Simulation summary

a shorted capacitor of tetragonal (P4mm) PbTiO3 (001) between Pt(001) electrodes, 17 cation planes thick, ending in PbO, at -1% biaxial strain, fcc Pt strained to fit the film, abrupt single-domain model, planes counted from the interface that the polarization points away from
functional: r2SCAN+rVV10
remark: not checked against measurements
density of states at the Fermi level in cation plane 7: 6e-06 per eV per cation
density of states at the Fermi level in cation plane 8: 1.3e-06 per eV per cation
density of states at the Fermi level in cation plane 9: 6.2e-07 per eV per cation
density of states at the Fermi level in cation plane 10: 7.1e-07 per eV per cation
density of states at the Fermi level in cation plane 11: 3.1e-06 per eV per cation
density of states at the Fermi level in cation plane 12: 1.5e-05 per eV per cation

gas-phase dissociative ionization e⁻ + GeCl3(OtBu) → GeCl2(OtBu) + Cl⁺ + 2 e⁻
functional: PBE0-D3(BJ)//ωB97X-D3(BJ)
remark: not checked against measurements
thermochemical threshold energy at 0 K: 16.76 eV